Simulation summary

cesium sodium zinc hydride (CsNaZnH4) [P2_1/m, no. 11] was studied in DFT-r2SCAN, where its E_hull equals 0.0 meV/atom, its crystal binding energy relative to isolated atoms equals 2.08 eV per atom and its mass per unit volume equals 3.14 g/cc. Within DFT-r2SCAN, NbRhZn2 [Pmmn] is found to have a DOS at the Fermi level of 0.27 per eV per atom. Within DFT-r2SCAN, calcium iridium antimonide (CaIr2Sb2) [P4/nmm, no. 129] is found to have an average QTAIM charge of Ca of 1.45 e, an average QTAIM charge of Ir of -1.12 e and an average QTAIM charge of Sb of 0.40 e. PbMnO3 (lead manganite) [P2/c, no. 13] was studied in r2SCAN+U+rVV10, where its plasma frequency equals 0.96 eV, its r.m.s. Fermi speed equals 1.19 ×10⁵ m/s, its figure of merit ρ_0λ equals 83.3 ×10⁻¹⁶ Ω m², its min. plasma freq. equals 0.85 eV, its Drude plasma energy (maximum over directions) equals 1.13 eV and its ρ_0λ along the best axis equals 66.0 ×10⁻¹⁶ Ω m². europium gold oxide (Eu3AuO6) [P-1, no. 2] was studied in DFT-HSE06, where its theoretical E_g (direct) equals 3.08 eV. intermetallic BaCa5Zn6 [Cmmm, no. 65] was studied in DFT-r2SCAN, where its small-sphere absorption in water over the 400–700 nm range equals 33 μm²/μm³ and its small-sphere absorption in water over the 700–1350 nm range equals 6.9 μm²/μm³. rubidium yttrium plutonium telluride (Rb2YPuTe4) [P2/m, no. 10] was studied in r2SCAN+rVV10, where its average volume per atom equals 37.7 Å³ per atom. intermetallic Ti2Rh3Pd3 [Pmmm, no. 47] was studied in DFT-r2SCAN, where its n(Ti 3d) per atom summed over filled states equals 2.7, its band center ε_3d − E_F of occupied Ti states equals -2.45 eV, its n(Rh 4d) per atom summed over filled states equals 8.3, its band center ε_4d − E_F of occupied Rh states equals -2.65 eV, its n(Pd 4d) per atom summed over filled states equals 9.2 and its band center ε_4d − E_F of occupied Pd states equals -3.55 eV.